{"formula": "diamond (carbon)", "case": "substitutional Al next to substitutional Sn (Al_C–Sn_C), energetically preferred configuration in each charge state", "xc": "DD-r2SCAN", "remark": "the pair may not be bound", "lowest principal value of the elastic dipole tensor for q = -1, E_F = E_VBM (positive = expansive) [eV]": 54.1, "intermediate principal double-force moment of the defect (elastic dipole, positive = expansive), charge -1, Fermi level at the top of the valence band [eV]": 75.5, "highest principal component of the elastic dipole tensor, P_max (charge state -1, Fermi level at the valence band maximum, positive for expansion of the host) [eV]": 88.2}
{"formula": "clean Mo(110) surface", "case": "band of the antisymmetric deformation of CH3 bonded to Ga (2 modes per cell) at the reacting site after the step GaMe3 → GaMe2* + Me*, cell area 1.1 nm²", "xc": "GGA-PBEsol", "remark": "such values missed their lab check in r2SCAN+rVV10; the product may have lower forms", "harmonic vibrational frequency (intensity-weighted average) [1/cm]": 1371}
{"formula": "anatase titanium dioxide", "sg": "I4_1/amd", "case": "Ni-for-Ti substitution (Ni_Ti), charge -1, spin 1/2, about D2d symmetry, nucleus: Ni with 6 O at 1.85 to 1.99 Å, part of the defect and with the most spin", "xc": "r2SCAN on HSE06 geometries", "remark": "transition-metal guests' couplings missed their lab check; the orbital term is left out, and may be large", "axial nickel-61 hyperfine coupling constant b (convention A∥ = a + 2b) [MHz]": 70.6}
{"formula": "amorphous In-Ga oxide (In:Ga = 1:2)", "case": "In atom (bonded to 6 O; 2.64 Å from the defect) at interstitial H (charge -1; as a hydroxyl; nearest metals In at 2.5 Å, In at 2.5 Å, Ga at 2.5 Å, Ga at 2.6 Å and In at 2.6 Å)", "xc": "HSE06 on r2SCAN geometries", "remark": "such values missed their lab check, which had only other elements; a learned potential made the glass; metals trap two of the electrons, and in HSE06 such forms are almost never as stable as charge +1", "¹¹⁵In quadrupole coupling C_Q (eQV_zz/h) [MHz]": 120}
{"formula": "(101) surface of α-cristobalite SiO2 with 4.9 Q³ silanols/nm²", "case": "band of the antisymmetric deformation of CH3 bonded to C (8 modes per cell) at the reacting site after the step O-SiMe3* + [AlMe2(OiPr)]2 → O-Al2Me3(OiPr)2* + SiMe4 (earlier: SiMe3(NMe2) binds at O-H and loses NMe2 as HNMe2), cell area 1.6 nm²", "xc": "GGA-PBEsol", "remark": "not checked against measurements; the product may have lower forms; rough, from few k-points", "sum of the two in-plane components of the infrared intensity per cell [km/mol]": 29}
{"formula": "clean Rh(111) surface", "case": "band of the antisymmetric deformation of CH3 bonded to N (the higher in wavenumber of 2 such; 2 modes per cell) at the reacting site before the step NMe2* + H* → HNMe2 (earlier: HNMe2 dissociates at a bond to H), cell area 1.0 nm²", "xc": "GGA-PBEsol", "remark": "not checked against measurements", "infrared band strength per cell for out-of-plane polarisation [km/mol]": 2.5}
{"formula": "amorphous InGaZnO4 with 6.9 OH per nm²", "case": "O atom (in C5H14NOSn; bonded to H and Sn; donating an H bond to O) of the adsorbed product of the step O-Sn(iPr)(NMe2)2* + H2O → O-Sn(iPr)(NMe2)(OH)* + HNMe2 (earlier: Sn(iPr)(NMe2)3 binds at O-H and loses NMe2 as HNMe2), coverage 0.86 per nm²", "xc": "HSE06 ΔSCF on r2SCAN+rVV10 geometries", "remark": "its lab check passed, but had no case like this; one small patch, and a learned potential made the glass; the surface is metastable, as it has a lower form; the product may have lower forms", "E_B(O 1s) (adsorbate-free surface E_vac = 0, calibrated to one experimental line) [eV]": 535.58, "ΔE_B(O 1s) relative to the substrate line [eV]": 1.04}
{"formula": "GeH4 adsorption on Si0.5Ge0.5(100), each dimer OH-terminated at Si and H-terminated at Ge, in an alternating (zigzag) arrangement along the row", "case": "non-dissociative adsorption, θ = 0.82 nm⁻²", "xc": "rev-vdW-DF2//r2SCAN+rVV10", "remark": "not checked against measurements; one random arrangement of the alloy", "adsorption energy (negative if bound) [eV]": -0.24}
{"formula": "HCN/Ir(100)", "xc": "rev-vdW-DF2", "shortest adsorbate-to-substrate C–Ir bond distance [angstrom]": 2.10, "shortest adsorbate-to-substrate N–Ir bond distance [angstrom]": 1.98, "intra-adsorbate C–H bond length [angstrom]": 1.10, "intra-adsorbate C–N bond length [angstrom]": 1.39}
{"formula": "amorphous InGaZnO_x (In/Ga/Zn molar ratio 1/3/6)", "case": "Zn atom (bonded to 4 O; to 5 O without the defect; 2.53 Å from the defect) at an O vacancy (charge +2; the missing O was bonded to 1 Ga and 3 Zn; nearest metals Zn at 2.3 Å, Zn at 2.5 Å, Zn at 2.6 Å, Ga at 2.8 Å and Zn at 3.2 Å)", "xc": "LAK on r2SCAN geometries", "remark": "such values missed their lab check; a learned potential made the glass; includes a lasting rearrangement of the glass", "⁶⁷Zn quadrupole coupling C_Q (eQV_zz/h) [MHz]": -15.0}
{"formula": "amorphous InGaZnO_x (In/Ga/Zn molar ratio 2/3/1)", "case": "O atom (bonded to 1 In and 3 Ga; 3.82 Å from the defect) at interstitial H (charge +1; as a hydroxyl; nearest metals Zn at 2.3 Å, Ga at 2.6 Å, In at 2.6 Å, In at 2.7 Å and Ga at 2.9 Å)", "xc": "r²SCAN", "remark": "such values missed their lab check; a learned potential made the glass", "electric quadrupole coupling constant C_Q of the O-17 nucleus [MHz]": 3.86, "EFG asymmetry parameter η": 0.04}
{"formula": "bare Nb(110) surface", "case": "ordered monolayer of the carboxylic acid C5H10O2 (R-COOH → RCOO* + ½ H2, R = butyl), 4.34 molecules per square nanometre, with 1 in the computational cell", "xc": "optB88-vdW on rev-vdW-DF2 geometries", "remark": "this kind of calculation missed its lab check; such changes were mostly too negative; noisy by about 0.05 eV; a carboxylate has bent over, and binds through its carbon too", "work function difference (coated minus uncoated) [eV]": -1.16}
{"formula": "Al(CH3)2Cl on RuAl(100), Al termination, precovered with 3.1 (Cp) per nm²", "case": "surface cell area 1.61 nm²", "xc": "RPBE//rev-vdW-DF2", "remark": "the same calculation in rev-vdW-DF2 missed its lab check on clean surfaces; the clean surface's cell may differ in width; it binds differently on the clean surface", "coverage-induced change in adsorption energy from the clean surface (positive if weaker) [eV]": 0.77}
{"formula": "[TeO2(C2H4NO2)(OH)3]2− in water", "case": "octahedral, singlet, ligand bound by 1 amine N; ligand, in any protonation state: glycinate", "xc": "ωB97M-V/SMD//B3LYP-D4 with no outer waters", "IAO partial charge of Te [e]": 2.71, "IAO charge of glycinate [e]": -0.65, "average IAO charge per hydroxide ligand [e]": -0.56, "average IAO charge per oxo ligand [e]": -1.2, "IAO charge on the most positive H [e]": 0.396}
{"formula": "β-Si3N4(0001) functionalized with 6.0 NH2 and 6.0 NH per square nanometer", "case": "reaction N-H* + Sn(tBu)(NMe2)3 → N-Sn(tBu)(NMe2)2* + HNMe2 (first ligand exchange), 1.50 nm² supercell", "xc": "rev-vdW-DF2//r2SCAN+rVV10", "remark": "not checked against measurements; includes a rearrangement after desorption", "volatile by-product desorption energy [eV]": -0.73}
{"formula": "HfSiO4", "sg": "I41/amd", "case": "Si on Hf's site next to Ti on Hf's site, charge -1, spin 1/2, about Cs symmetry, nucleus: Ti with 7 O at 1.97 to 2.21 Å, part of the defect and with the most spin", "xc": "DD-PBE0 on HSE06 geometries", "remark": "transition-metal guests' couplings missed their lab check; much of the isotropic part may be the PAW potential's error; the orbital term is left out, and may be large", "⁴⁷Ti isotropic hyperfine coupling constant [MHz]": 44.9}
{"formula": "tetragonal tantalum arsenide (TaAs)", "sg": "I4_1md", "case": "freestanding (001) thin film (t = 0.59 nm), thickness: 4 atomic layers, termination: asymmetric (Ta on top), top-side adsorbate: ordered H at 8.4 atoms/nm², temperature: 300 K, transport axis: in-plane <100> with the higher conductance", "xc": "PBEsol + non-self-consistent spin-orbit coupling on rescaled r2SCAN geometries", "remark": "not checked against measurements; functionals differ widely on its moments; run without spin, though it may be magnetic", "G_ball/W (ΔE_F = -0.2 eV) [G₀/nm]": 3.89, "G_ball/W (ΔE_F = -0.1 eV) [G₀/nm]": 4.87, "G_ball/W (ΔE_F = +0.1 eV) [G₀/nm]": 3.93, "G_ball/W (ΔE_F = +0.2 eV) [G₀/nm]": 2.95}
{"formula": "ceria (cerium dioxide)", "case": "B-for-Ce substitution (B_Ce), μ_i = μ_i(pure element) for every species", "xc": "HSE", "remark": "a hybrid suits this metal reservoir poorly; not checked against measurements", "E_form at the VBM (q = +1) [eV]": 6.10}
{"formula": "intermediate of the gas-phase ligand exchange MoO2F2 + Al(N(CH3)2)3 → MoO2(N(CH3)2)F + Al(N(CH3)2)2F", "case": "spin singlet, original and newly formed bonds coexisting", "xc": "PW6B95-D3(BJ)//ωB97X-D3(BJ)", "remark": "not checked against measurements", "enthalpy minus the summed enthalpies of the isolated reactants, all at 298 K [kJ/mol]": -177.8}
{"formula": "(111) surface of silicon with one Cl atop every top-layer Si atom", "case": "etch step (*Si)3SiCl + H(g) → (*Si)2SiHCl + *Si• (H• breaking the Si-Si back bond), 1.15 nm² surface cell", "xc": "HSE06-D3(BJ)//r2SCAN+rVV10", "remark": "not checked against measurements", "initial-state adsorption energy E_ads (negative values indicate binding) [eV]": -0.01, "reaction energy from the separated reactants to the product [eV]": -0.51}
{"formula": "h-boron nitride", "sg": "P6_3/mmc", "case": "Si-for-B substitution next to a Si-for-B substitution (Si_B–Si_B), at the measured lattice, charge +1, spin 1/2, about C1 symmetry, nucleus: N with 2 B at 1.43 to 1.44 Å and 1 Si at 1.70 Å, 1.7 Å from the atom with the most spin", "xc": "r2SCAN on HSE06 geometries", "¹⁴N nuclear quadrupole coupling constant [MHz]": -1.26, "∫(ρ↑ − ρ↓) dV over the atom's Voronoi cell [electrons]": 0.057}
{"formula": "reaction Al(acac)I2* → AlI2* + acac* on Al/Cu-terminated η2-CuAl(001) (axes b < c < a)", "case": "acac: acetylacetonate", "xc": "rev-vdW-DF2", "remark": "this method missed its lab check", "activation barrier relative to the adsorbed reactant [eV]": 0.81, "transition-state energy referenced to the vapor-phase reactant [eV]": -1.56}
{"formula": "wurtzite ZnO", "sg": "P63mc", "case": "Br on O's site, charge +1, no free-carrier scattering, 1e20 defects/cm³", "xc": "r2SCAN + T-matrix and Boltzmann transport", "remark": "this method missed its lab check on dopants that give free carriers; the defect's scattering is probably a little low", "defect contribution to the mean phonon scattering rate at 1.5 THz [ns⁻¹]": 7.3, "defect contribution to the mean phonon scattering rate at 2 THz [ns⁻¹]": 90, "defect contribution to the mean phonon scattering rate at 3 THz [ns⁻¹]": 59, "defect contribution to the mean phonon scattering rate at 4 THz [ns⁻¹]": 55}
{"formula": "amorphous Ga2O3", "case": "O atom (bonded to 3 Ga at 1.86 to 1.92 Å) (the higher in coupling of 2 such), defect-free, quenched sample 7", "xc": "r2SCAN with semicore states", "remark": "such values missed their lab check; a learned potential made the glass", "electric quadrupole coupling constant C_Q of the O-17 nucleus [MHz]": 7.41}